Relaxed structures from a DFT study of these cases:
- the reaction Al(OiPr)* + F* + iPrOH(g) → Al(OiPr)2* + HF(g) at a top Al atom (originally bonded to 5 F) on α-AlF3(01-12) at its fivefold site
- the reaction Al(OiPr)2* + F* → Al vacancy + AlF(OiPr)2(g) at a top Al atom (originally bonded to 5 F) on α-AlF3(01-12) at its fivefold site
- the reaction Al* + 3 F* → Al vacancy + AlF3(g) at a top Al atom (originally bonded to 5 F) on α-AlF3(01-12) at its fivefold site
- the reaction Al* + 3 F* + 2 iPrOH(g) → Al vacancy + AlF(OiPr)2(g) + 2 HF(g) at a top Al atom (originally bonded to 5 F) on α-AlF3(01-12) at its fivefold site
- the vacancy left by removing a top Al atom (originally bonded to 5 F) and 3 F on α-AlF3(01-12) at its fivefold site
- the etch reaction AlF3(s) + 2 iPrOH(g) → AlF(OiPr)2(g) + 2 HF(g) of bulk AlF3 (R-3c)
- a top Al atom (originally bonded to 5 F) carrying 1 OiPr (the surface has 1 F fewer) on α-AlF3(01-12) at its fivefold site
- a top Al atom (originally bonded to 5 F) carrying 2 OiPr (the surface has 2 F fewer) on α-AlF3(01-12) at its fivefold site

They can include metastable forms and reference structures, such as a clean host or a free molecule. Learned potentials proposed many of the starting structures, and made any amorphous part.

A slab (Al48C6F142H14O2), relaxed in r2SCAN+rVV10 with the first 56 atoms held:
212
Lattice="13.872 0 0 0.5614 13.8607 0 0 0 30" pbc="T T F"
F 6.68 0.451 6
F 13.616 0.451 6.001
F 3.353 3.916 6
F 10.285 3.914 6.001
F 6.958 7.379 6.001
F 13.898 7.383 6
F 3.633 10.847 6
F 10.57 10.849 6
F 1.965 0.369 7.363
F 8.901 0.369 7.363
F 3.991 1.794 7.396
F 10.927 1.794 7.397
F 5.574 3.834 7.363
F 12.509 3.834 7.362
F 0.663 5.26 7.395
F 7.6 5.259 7.396
F 2.246 7.3 7.363
F 9.181 7.299 7.362
F 4.272 8.725 7.396
F 11.207 8.725 7.395
F 5.854 10.765 7.363
F 12.791 10.765 7.363
F 0.944 12.19 7.396
F 7.88 12.19 7.396
Al 0.153 0.141 7.579
Al 7.089 0.141 7.579
Al 3.762 3.606 7.579
Al 10.697 3.606 7.58
Al 0.434 7.072 7.579
Al 7.37 7.071 7.579
Al 4.042 10.536 7.579
Al 10.978 10.537 7.579
Al 3.605 0.18 7.966
Al 10.541 0.18 7.967
Al 0.277 3.646 7.966
Al 7.214 3.645 7.967
Al 3.886 7.111 7.966
Al 10.822 7.111 7.965
Al 0.559 10.576 7.966
Al 7.494 10.576 7.966
F 6.93 1.913 8.076
F 13.866 1.913 8.076
F 2.002 3.298 8.083
F 8.938 3.297 8.086
F 3.603 5.378 8.076
F 10.539 5.378 8.075
F 5.611 6.763 8.085
F 12.546 6.763 8.082
F 7.211 8.843 8.075
F 14.147 8.843 8.077
F 2.283 10.227 8.084
F 9.219 10.228 8.083
F 3.883 12.308 8.076
F 10.819 12.308 8.077
F 5.891 13.693 8.084
F 12.827 13.693 8.084
F 4.138 3.341 9.418
F 0.826 6.799 9.416
F 7.748 6.805 9.421
F 4.426 10.272 9.417
F 1.103 13.734 9.417
F 8.023 13.737 9.425
F 11.039 3.345 9.476
F 11.324 10.275 9.481
F 3.296 0.61 9.615
F 10.204 0.603 9.603
F 6.924 4.08 9.616
F 13.838 4.07 9.615
F 3.569 7.542 9.613
F 10.479 7.554 9.593
F 7.218 11.008 9.62
F 14.126 11.001 9.615
F 12.39 0.584 10.842
F 12.679 7.515 10.825
F 5.459 0.613 10.9
F 0.675 2.016 10.877
F 7.599 2.02 10.875
F 2.128 4.074 10.87
F 4.272 5.491 10.873
F 11.196 5.458 10.853
F 5.737 7.54 10.871
F 0.97 8.942 10.87
F 7.889 8.949 10.878
F 2.419 11.005 10.864
F 4.56 12.424 10.876
F 11.481 12.385 10.907
F 9.069 4.063 10.993
F 9.364 10.981 10.997
Al 0.271 0.278 11.128
Al 7.21 0.282 11.142
Al 3.873 3.751 11.13
Al 0.558 7.21 11.127
Al 7.488 7.212 11.135
Al 4.164 10.681 11.131
Al 10.675 0.263 11.294
Al 10.822 3.736 11.264
Al 4.024 7.22 11.344
Al 10.959 7.184 11.267
Al 11.116 10.65 11.27
Al 3.74 0.29 11.351
Al 0.416 3.749 11.352
Al 7.34 3.75 11.35
Al 0.712 10.675 11.352
Al 7.634 10.679 11.362
F 10.434 2.011 11.634
F 3.483 2.052 11.613
F 5.583 3.425 11.587
F 12.555 3.405 11.624
F 7.086 5.519 11.611
F 14.039 5.517 11.611
F 2.271 6.891 11.619
F 9.211 6.878 11.6
F 3.773 8.982 11.611
F 12.852 10.319 11.615
F 5.876 10.355 11.591
F 7.375 12.449 11.619
F 14.324 12.442 11.61
F 2.549 13.824 11.617
F 9.486 13.817 11.609
F 10.74 8.915 11.656
F 6.952 0.759 12.895
F 13.806 0.761 12.861
F 3.584 4.22 12.87
F 11.426 6.772 12.948
F 7.187 7.688 12.87
F 14.097 7.688 12.866
F 3.87 11.153 12.867
F 10.616 4.197 13.029
F 10.912 11.026 13.039
F 11.631 13.767 12.991
F 4.141 0.023 13.069
F 0.833 3.494 13.067
F 7.638 3.454 13.068
F 4.428 6.946 13.06
F 1.139 10.4 13.059
F 7.954 10.4 13.08
F 11.178 2.047 14.214
F 9.373 7.581 14.337
F 2.124 0.679 14.384
F 4.268 2.161 14.414
F 12.701 4.177 14.393
F 7.862 5.619 14.356
F 0.96 5.655 14.422
F 2.416 7.613 14.385
F 11.431 8.9 14.444
F 4.566 9.087 14.399
F 13.003 11.028 14.368
F 1.231 12.579 14.365
F 8.147 12.57 14.41
Al 0.39 0.445 14.496
Al 3.963 3.898 14.524
F 5.704 4.128 14.494
Al 0.677 7.387 14.51
Al 7.605 7.352 14.514
Al 4.262 10.825 14.517
F 6 11.05 14.453
Al 7.294 0.43 14.552
F 9.068 0.661 14.646
Al 11.14 7.186 14.611
Al 10.874 0.379 14.692
Al 3.871 0.414 14.903
Al 10.987 3.825 14.867
Al 0.536 3.899 14.909
Al 7.482 3.876 14.88
Al 4.172 7.348 14.892
Al 11.288 10.742 14.873
Al 0.835 10.825 14.907
Al 7.777 10.805 14.909
F 9.215 3.507 14.975
F 9.517 10.502 15.029
F 5.666 0.098 15.111
F 12.622 0.123 15.1
F 0.246 2.083 15.12
F 2.347 3.566 15.092
F 3.828 5.554 15.113
F 5.971 7.024 15.089
F 12.898 7.044 15.088
F 7.482 8.98 15.149
F 2.646 10.489 15.082
F 4.116 12.478 15.115
F 7.132 2.07 15.162
F 0.543 9.008 15.157
F 11.092 12.578 15.165
O 10.719 5.664 15.452
H 10.808 1.136 16.392
F 3.563 0.825 16.486
O 11.36 3.171 16.458
F 0.346 4.324 16.511
F 7.294 4.319 16.488
F 3.885 7.757 16.48
F 11.616 10.363 16.469
F 7.481 11.219 16.498
F 0.661 11.321 16.484
H 8.328 6.58 16.626
H 9.596 7.878 16.793
C 10.341 5.806 16.893
C 11.033 2.043 17.132
C 9.28 6.872 17.092
H 9.922 4.841 17.164
H 8.907 2.482 17.292
H 13.108 1.514 17.397
H 12.369 5.372 17.481
H 11.954 7.107 17.531
C 11.583 6.092 17.708
C 9.732 2.141 17.916
C 12.189 1.541 17.979
H 9.056 6.933 18.158
H 11.987 0.554 18.396
H 9.473 1.182 18.369
H 9.869 2.869 18.719
H 12.342 2.248 18.796
H 11.339 6.022 18.77

A slab (Al48C6F142H14O2), relaxed in r2SCAN+rVV10 with the first 56 atoms held:
212
Lattice="13.872 0 0 0.5614 13.8607 0 0 0 30" pbc="T T F"
F 6.68 0.451 6
F 13.616 0.451 6.001
F 3.353 3.916 6
F 10.285 3.914 6.001
F 6.958 7.379 6.001
F 13.898 7.383 6
F 3.633 10.847 6
F 10.57 10.849 6
F 1.965 0.369 7.363
F 8.901 0.369 7.363
F 3.991 1.794 7.396
F 10.927 1.794 7.397
F 5.574 3.834 7.363
F 12.509 3.834 7.362
F 0.663 5.26 7.395
F 7.6 5.259 7.396
F 2.246 7.3 7.363
F 9.181 7.299 7.362
F 4.272 8.725 7.396
F 11.207 8.725 7.395
F 5.854 10.765 7.363
F 12.791 10.765 7.363
F 0.944 12.19 7.396
F 7.88 12.19 7.396
Al 0.153 0.141 7.579
Al 7.089 0.141 7.579
Al 3.762 3.606 7.579
Al 10.697 3.606 7.58
Al 0.434 7.072 7.579
Al 7.37 7.071 7.579
Al 4.042 10.536 7.579
Al 10.978 10.537 7.579
Al 3.605 0.18 7.966
Al 10.541 0.18 7.967
Al 0.277 3.646 7.966
Al 7.214 3.645 7.967
Al 3.886 7.111 7.966
Al 10.822 7.111 7.965
Al 0.559 10.576 7.966
Al 7.494 10.576 7.966
F 6.93 1.913 8.076
F 13.866 1.913 8.076
F 2.002 3.298 8.083
F 8.938 3.297 8.086
F 3.603 5.378 8.076
F 10.539 5.378 8.075
F 5.611 6.763 8.085
F 12.546 6.763 8.082
F 7.211 8.843 8.075
F 14.147 8.843 8.077
F 2.283 10.227 8.084
F 9.219 10.228 8.083
F 3.883 12.308 8.076
F 10.819 12.308 8.077
F 5.891 13.693 8.084
F 12.827 13.693 8.084
F 4.141 3.341 9.418
F 0.832 6.803 9.41
F 7.751 6.808 9.425
F 4.424 10.272 9.425
F 11.356 10.26 9.424
F 1.09 13.733 9.427
F 8.021 13.731 9.421
F 11.035 3.363 9.494
F 3.283 0.602 9.614
F 10.229 0.59 9.619
F 6.931 4.073 9.621
F 13.843 4.072 9.614
F 3.575 7.543 9.614
F 10.474 7.554 9.589
F 7.189 10.993 9.619
F 14.115 11.006 9.614
F 12.682 7.53 10.81
F 5.445 0.593 10.871
F 12.389 0.586 10.873
F 0.674 2.013 10.879
F 7.6 2.012 10.881
F 2.132 4.074 10.872
F 4.278 5.492 10.871
F 11.215 5.473 10.89
F 5.744 7.54 10.875
F 7.891 8.947 10.892
F 0.96 8.955 10.863
F 2.413 11 10.876
F 9.353 10.975 10.901
F 4.553 12.414 10.888
F 11.479 12.387 10.914
F 9.072 4.073 10.993
Al 0.265 0.284 11.146
Al 7.201 0.279 11.137
Al 3.88 3.749 11.133
Al 0.562 7.211 11.117
Al 7.492 7.203 11.142
Al 4.164 10.677 11.14
Al 11.105 10.651 11.141
Al 10.82 3.745 11.314
Al 4.032 7.216 11.347
Al 10.964 7.189 11.258
Al 0.703 10.682 11.345
Al 3.732 0.287 11.35
Al 10.674 0.278 11.353
Al 0.416 3.747 11.351
Al 7.354 3.742 11.363
Al 7.632 10.675 11.357
F 3.489 2.05 11.61
F 5.594 3.423 11.592
F 12.559 3.405 11.626
F 7.091 5.513 11.617
F 14.039 5.524 11.601
F 2.275 6.899 11.617
F 9.222 6.885 11.603
F 10.735 8.936 11.603
F 3.776 8.98 11.616
F 12.824 10.336 11.609
F 5.879 10.353 11.619
F 7.38 12.434 11.613
F 14.317 12.439 11.62
F 2.542 13.819 11.617
F 9.477 13.802 11.598
F 10.424 2.02 11.662
F 14.112 7.722 12.846
F 6.853 0.724 12.87
F 13.822 0.748 12.892
F 3.598 4.225 12.866
F 7.202 7.682 12.874
F 10.79 10.985 12.913
F 3.848 11.14 12.88
F 11.455 6.924 12.962
F 11.66 13.8 13.047
F 4.097 0.011 13.075
F 7.686 3.43 13.077
F 0.833 3.465 13.054
F 10.617 4.218 13.05
F 4.438 6.952 13.064
F 1.094 10.415 13.072
F 8.02 10.431 13.088
F 9.025 0.629 14.227
F 7.908 5.607 14.318
F 0.998 5.65 14.261
F 9.41 7.651 14.287
F 4.25 2.143 14.395
F 11.197 2.096 14.353
F 12.715 4.239 14.372
F 2.445 7.603 14.413
F 4.557 9.093 14.422
F 12.916 10.886 14.398
F 6 11.047 14.422
F 1.131 12.557 14.45
Al 7.305 0.43 14.515
F 2.076 0.623 14.467
Al 3.985 3.887 14.517
F 5.731 4.084 14.46
Al 7.644 7.326 14.514
Al 0.712 7.353 14.473
Al 4.255 10.825 14.529
F 8.146 12.542 14.508
Al 0.322 0.464 14.557
Al 11.15 7.203 14.644
Al 11.181 10.783 14.576
Al 10.77 0.43 14.834
F 11.413 8.98 14.842
Al 3.865 0.412 14.914
Al 0.541 3.93 14.881
Al 7.528 3.852 14.892
Al 4.205 7.332 14.907
Al 0.825 10.792 14.908
Al 7.743 10.795 14.927
Al 11.048 3.826 15.024
F 12.918 7.039 15.037
F 5.667 0.102 15.081
F 9.26 3.535 15.078
F 2.359 3.566 15.061
F 3.869 5.542 15.12
F 6.003 7.015 15.08
F 0.56 8.972 15.132
F 7.499 8.976 15.107
F 2.624 10.513 15.109
F 9.55 10.494 15.147
F 11.104 12.431 15.076
F 4.129 12.466 15.141
F 12.578 0.142 15.166
F 7.194 2.048 15.176
F 0.233 2.126 15.156
O 10.662 5.739 15.474
F 10.22 0.642 16.392
F 0.467 4.554 16.428
F 3.6 0.832 16.501
F 7.244 4.359 16.465
H 8.158 6.415 16.535
F 3.939 7.753 16.495
F 7.436 11.103 16.534
F 0.472 11.161 16.493
O 11.585 3.505 16.61
H 9.226 7.897 16.715
C 10.254 5.951 16.889
C 9.041 6.861 17.016
H 9.996 4.962 17.251
H 11.681 7.524 17.35
H 11.829 1.667 17.483
H 12.31 5.856 17.493
C 11.442 6.494 17.653
H 9.46 2.512 17.806
C 11.62 2.702 17.771
H 8.757 6.903 18.069
H 13.697 3.154 18.192
C 10.278 2.72 18.494
C 12.735 3.159 18.699
H 11.217 6.529 18.72
H 10.107 3.691 18.971
H 12.552 4.174 19.061
H 10.26 1.963 19.28
H 12.785 2.498 19.567

A slab (Al48C6F142H14O2), relaxed in r2SCAN+rVV10 with the first 56 atoms held:
212
Lattice="13.872 0 0 0.5614 13.8607 0 0 0 30" pbc="T T F"
F 6.68 0.451 6
F 13.616 0.451 6.001
F 3.353 3.916 6
F 10.285 3.914 6.001
F 6.958 7.379 6.001
F 13.898 7.383 6
F 3.633 10.847 6
F 10.57 10.849 6
F 1.965 0.369 7.363
F 8.901 0.369 7.363
F 3.991 1.794 7.396
F 10.927 1.794 7.397
F 5.574 3.834 7.363
F 12.509 3.834 7.362
F 0.663 5.26 7.395
F 7.6 5.259 7.396
F 2.246 7.3 7.363
F 9.181 7.299 7.362
F 4.272 8.725 7.396
F 11.207 8.725 7.395
F 5.854 10.765 7.363
F 12.791 10.765 7.363
F 0.944 12.19 7.396
F 7.88 12.19 7.396
Al 0.153 0.141 7.579
Al 7.089 0.141 7.579
Al 3.762 3.606 7.579
Al 10.697 3.606 7.58
Al 0.434 7.072 7.579
Al 7.37 7.071 7.579
Al 4.042 10.536 7.579
Al 10.978 10.537 7.579
Al 3.605 0.18 7.966
Al 10.541 0.18 7.967
Al 0.277 3.646 7.966
Al 7.214 3.645 7.967
Al 3.886 7.111 7.966
Al 10.822 7.111 7.965
Al 0.559 10.576 7.966
Al 7.494 10.576 7.966
F 6.93 1.913 8.076
F 13.866 1.913 8.076
F 2.002 3.298 8.083
F 8.938 3.297 8.086
F 3.603 5.378 8.076
F 10.539 5.378 8.075
F 5.611 6.763 8.085
F 12.546 6.763 8.082
F 7.211 8.843 8.075
F 14.147 8.843 8.077
F 2.283 10.227 8.084
F 9.219 10.228 8.083
F 3.883 12.308 8.076
F 10.819 12.308 8.077
F 5.891 13.693 8.084
F 12.827 13.693 8.084
F 4.137 3.336 9.415
F 11.053 3.365 9.449
F 0.81 6.802 9.421
F 7.744 6.808 9.427
F 4.421 10.27 9.426
F 11.373 10.283 9.412
F 1.091 13.733 9.425
F 8.031 13.736 9.429
F 3.303 0.601 9.618
F 10.243 0.574 9.629
F 6.908 4.081 9.61
F 13.825 4.069 9.61
F 3.571 7.538 9.615
F 10.511 7.497 9.619
F 7.172 11.002 9.612
F 14.127 10.998 9.617
F 2.119 4.061 10.849
F 9.348 10.997 10.831
F 5.464 0.598 10.906
F 12.398 0.607 10.904
F 0.674 2.01 10.884
F 7.601 2.019 10.867
F 4.268 5.481 10.876
F 11.205 5.46 10.938
F 5.734 7.538 10.873
F 12.669 7.511 10.895
F 0.949 8.941 10.872
F 7.887 8.949 10.877
F 2.416 10.987 10.893
F 4.564 12.412 10.888
F 9.062 4.098 10.955
F 11.516 12.431 10.957
Al 0.276 0.27 11.141
Al 7.224 0.279 11.147
Al 3.865 3.742 11.127
Al 0.553 7.203 11.136
Al 7.483 7.212 11.147
Al 4.171 10.671 11.143
Al 11.099 10.667 11.121
Al 10.812 3.74 11.205
Al 0.408 3.742 11.336
Al 7.335 3.752 11.335
Al 4.027 7.21 11.349
Al 7.644 10.678 11.341
Al 3.747 0.279 11.358
Al 10.689 0.307 11.401
Al 10.952 7.191 11.363
Al 0.7 10.666 11.357
F 3.484 2.042 11.612
F 10.381 2.058 11.573
F 5.577 3.422 11.586
F 12.54 3.397 11.611
F 7.072 5.516 11.608
F 14.04 5.506 11.61
F 2.274 6.884 11.61
F 9.194 6.882 11.619
F 3.78 8.972 11.624
F 10.702 8.953 11.564
F 12.817 10.342 11.605
F 5.889 10.353 11.614
F 7.396 12.44 11.614
F 14.324 12.43 11.616
F 2.556 13.81 11.612
F 9.5 13.817 11.643
F 10.756 11.097 12.819
F 6.94 0.737 12.89
F 13.852 0.717 12.88
F 3.526 4.204 12.861
F 7.178 7.696 12.882
F 14.132 7.679 12.87
F 3.878 11.141 12.881
F 7.669 3.435 13.037
F 10.578 4.064 13.021
F 4.119 0.016 13.087
F 0.81 3.494 13.051
F 11.327 6.809 13.075
F 4.437 6.925 13.064
F 1.084 10.377 13.077
F 8.044 10.41 13.06
F 11.074 0.31 13.165
F 11.508 9.028 14.057
F 5.664 4.113 14.344
F 7.805 5.609 14.298
F 4.231 2.143 14.435
F 12.645 4.149 14.391
F 0.968 5.612 14.423
F 2.43 7.567 14.371
F 9.349 7.589 14.394
F 4.584 9.069 14.407
Al 11.224 10.725 14.447
F 6.042 11.036 14.429
F 1.206 12.507 14.39
F 8.197 12.546 14.41
Al 0.366 0.384 14.528
Al 7.322 0.418 14.548
F 2.113 0.591 14.493
Al 3.932 3.881 14.509
Al 7.61 7.348 14.532
Al 0.69 7.35 14.509
Al 4.301 10.806 14.523
F 12.969 10.923 14.51
F 9.053 0.701 14.6
Al 7.403 3.873 14.827
Al 10.899 3.93 14.771
F 11.101 12.419 14.833
Al 3.892 0.385 14.936
Al 0.515 3.875 14.869
Al 4.18 7.326 14.898
Al 11.136 7.355 14.857
Al 0.869 10.768 14.937
Al 7.82 10.794 14.901
F 0.246 2.068 15.041
F 9.153 3.615 15.007
F 5.691 0.065 15.096
Al 10.812 0.382 15.111
F 7.098 2.075 15.113
F 2.319 3.562 15.105
F 3.841 5.525 15.13
F 5.972 7.028 15.116
F 12.936 7.022 15.059
F 7.476 9 15.13
F 9.615 10.432 15.079
F 2.673 10.472 15.085
F 12.643 0.053 15.166
F 0.593 8.966 15.179
F 4.16 12.443 15.151
O 11.171 2.228 15.474
O 10.714 5.63 15.513
F 11.069 8.284 16.273
F 7.104 4.282 16.427
F 3.645 0.805 16.527
F 0.224 4.257 16.475
H 8.083 6.239 16.524
F 3.859 7.743 16.478
F 0.643 11.214 16.524
F 7.547 11.207 16.49
F 10.415 0.008 16.697
C 11.373 2.569 16.944
H 11.704 3.616 16.904
C 10.141 5.644 16.908
H 9.75 4.642 17.045
H 9.202 7.628 16.953
C 8.953 6.58 17.096
H 13.466 2.01 17.167
H 9.194 2.706 17.206
C 12.501 1.815 17.618
H 12.289 0.75 17.668
H 12.154 5.366 17.683
C 10.094 2.465 17.769
C 11.24 5.912 17.922
H 11.48 6.971 17.972
H 8.622 6.466 18.131
H 9.981 1.467 18.177
H 12.552 2.19 18.643
H 10.171 3.17 18.601
H 10.895 5.59 18.906

A slab (Al48C6F142H14O2), relaxed in r2SCAN+rVV10 with the first 56 atoms held:
212
Lattice="13.872 0 0 0.5614 13.8607 0 0 0 30" pbc="T T F"
F 6.68 0.451 6
F 13.616 0.451 6.001
F 3.353 3.916 6
F 10.285 3.914 6.001
F 6.958 7.379 6.001
F 13.898 7.383 6
F 3.633 10.847 6
F 10.57 10.849 6
F 1.965 0.369 7.363
F 8.901 0.369 7.363
F 3.991 1.794 7.396
F 10.927 1.794 7.397
F 5.574 3.834 7.363
F 12.509 3.834 7.362
F 0.663 5.26 7.395
F 7.6 5.259 7.396
F 2.246 7.3 7.363
F 9.181 7.299 7.362
F 4.272 8.725 7.396
F 11.207 8.725 7.395
F 5.854 10.765 7.363
F 12.791 10.765 7.363
F 0.944 12.19 7.396
F 7.88 12.19 7.396
Al 0.153 0.141 7.579
Al 7.089 0.141 7.579
Al 3.762 3.606 7.579
Al 10.697 3.606 7.58
Al 0.434 7.072 7.579
Al 7.37 7.071 7.579
Al 4.042 10.536 7.579
Al 10.978 10.537 7.579
Al 3.605 0.18 7.966
Al 10.541 0.18 7.967
Al 0.277 3.646 7.966
Al 7.214 3.645 7.967
Al 3.886 7.111 7.966
Al 10.822 7.111 7.965
Al 0.559 10.576 7.966
Al 7.494 10.576 7.966
F 6.93 1.913 8.076
F 13.866 1.913 8.076
F 2.002 3.298 8.083
F 8.938 3.297 8.086
F 3.603 5.378 8.076
F 10.539 5.378 8.075
F 5.611 6.763 8.085
F 12.546 6.763 8.082
F 7.211 8.843 8.075
F 14.147 8.843 8.077
F 2.283 10.227 8.084
F 9.219 10.228 8.083
F 3.883 12.308 8.076
F 10.819 12.308 8.077
F 5.891 13.693 8.084
F 12.827 13.693 8.084
F 4.14 3.34 9.415
F 0.824 6.798 9.415
F 7.749 6.805 9.422
F 4.426 10.271 9.417
F 1.102 13.733 9.417
F 8.025 13.735 9.422
F 11.038 3.351 9.485
F 11.325 10.277 9.477
F 3.294 0.61 9.614
F 10.205 0.607 9.603
F 6.926 4.084 9.615
F 13.836 4.068 9.615
F 3.574 7.542 9.614
F 10.478 7.547 9.595
F 7.213 11.007 9.619
F 14.125 11.001 9.614
F 12.39 0.585 10.845
F 12.677 7.513 10.833
F 5.459 0.612 10.89
F 0.675 2.015 10.878
F 7.599 2.021 10.869
F 2.126 4.07 10.86
F 4.274 5.491 10.87
F 11.198 5.459 10.874
F 5.741 7.541 10.882
F 0.967 8.94 10.867
F 7.887 8.948 10.875
F 2.418 11.002 10.86
F 4.559 12.422 10.875
F 11.481 12.39 10.901
F 9.072 4.068 10.996
F 9.361 10.984 10.989
Al 0.271 0.277 11.129
Al 7.209 0.282 11.137
Al 3.872 3.75 11.126
Al 0.558 7.208 11.125
Al 7.491 7.212 11.136
Al 4.163 10.679 11.13
Al 3.742 0.288 11.349
Al 10.674 0.266 11.296
Al 10.822 3.738 11.285
Al 7.343 3.751 11.348
Al 4.026 7.218 11.346
Al 10.958 7.187 11.273
Al 11.114 10.655 11.263
Al 0.417 3.747 11.353
Al 0.71 10.673 11.35
Al 7.633 10.679 11.358
F 10.434 2.011 11.643
F 3.487 2.051 11.611
F 5.585 3.428 11.585
F 12.557 3.405 11.632
F 7.088 5.521 11.616
F 14.043 5.516 11.613
F 2.273 6.889 11.617
F 9.209 6.884 11.609
F 10.733 8.922 11.645
F 3.773 8.98 11.613
F 12.849 10.32 11.612
F 5.874 10.354 11.59
F 7.373 12.448 11.614
F 14.325 12.441 11.61
F 2.55 13.823 11.616
F 9.485 13.817 11.606
F 6.947 0.757 12.884
F 13.807 0.759 12.861
F 3.561 4.221 12.857
F 7.214 7.691 12.882
F 14.095 7.686 12.863
F 3.866 11.15 12.865
F 11.385 6.788 12.963
F 10.905 11.042 13.026
F 11.625 13.769 12.995
F 4.15 0.021 13.065
F 0.833 3.493 13.07
F 7.666 3.458 13.059
F 10.62 4.186 13.058
F 4.439 6.943 13.061
F 1.142 10.394 13.054
F 7.952 10.388 13.074
F 11.147 2.04 14.255
F 2.13 0.668 14.368
F 4.281 2.158 14.415
F 5.698 4.141 14.38
F 12.706 4.102 14.44
F 7.842 5.629 14.397
F 0.935 5.652 14.449
F 2.419 7.598 14.351
F 11.412 8.91 14.368
F 4.56 9.084 14.406
F 5.997 11.049 14.444
F 13.004 11.019 14.355
F 1.235 12.57 14.353
F 8.141 12.561 14.375
Al 0.395 0.432 14.494
Al 7.288 0.417 14.54
Al 3.967 3.896 14.504
Al 0.686 7.392 14.504
Al 7.577 7.36 14.532
Al 4.26 10.825 14.516
Al 11.151 7.201 14.639
F 9.356 7.559 14.555
Al 10.869 0.361 14.701
F 9.06 0.639 14.662
Al 3.873 0.412 14.901
Al 10.975 3.809 14.928
Al 0.547 3.874 14.919
Al 7.449 3.869 14.865
Al 4.16 7.342 14.892
Al 11.286 10.727 14.852
Al 0.835 10.825 14.903
Al 7.774 10.81 14.901
F 9.185 3.552 15.014
F 9.511 10.498 15.019
F 5.666 0.084 15.114
F 12.622 0.113 15.094
F 0.265 2.057 15.138
F 7.12 2.061 15.122
F 2.357 3.556 15.074
F 3.834 5.544 15.112
F 5.953 7.031 15.113
F 12.91 7.101 15.095
F 2.646 10.494 15.084
F 4.117 12.477 15.113
F 0.573 9.012 15.157
F 7.452 8.991 15.158
F 11.097 12.558 15.17
O 10.846 5.642 15.452
H 10.796 1.085 16.398
F 11.622 10.304 16.437
F 3.548 0.827 16.48
O 11.265 3.14 16.528
F 7.115 4.245 16.464
F 0.395 4.269 16.531
F 3.837 7.75 16.473
F 0.65 11.332 16.475
F 7.487 11.253 16.484
H 10.818 7.34 16.672
C 10.745 6.225 16.822
H 8.566 6.317 16.825
C 10.969 1.981 17.163
H 8.831 2.353 17.277
H 12.856 5.965 17.252
C 9.395 5.946 17.428
H 13.055 1.522 17.453
H 9.253 4.873 17.541
C 11.889 5.844 17.729
C 9.646 2.011 17.915
C 12.126 1.495 18.019
H 11.799 4.801 18.023
H 9.402 1.029 18.324
H 11.953 0.488 18.4
H 9.331 6.418 18.409
H 11.848 6.48 18.615
H 9.737 2.712 18.747
H 12.237 2.178 18.863
